According to r2SCAN, substitutional N on the O site in rock-salt magnesium oxide (charge -1) has a distance from N to Mg (the 6 nearest Mg) of 2.05 Å and a stretching force constant between N and Mg (the 6 nearest Mg) of 4.7 eV/Å².